| crystal | space group | theory | atomic volume [Å³/atom] |
|---|---|---|---|
| In2MgSc3 | #123 | PBEsol | 22 |
| MgCd2SSe2 | P3m1 | PET-MAD-S 1.6 (machine-learned potential) | 21 |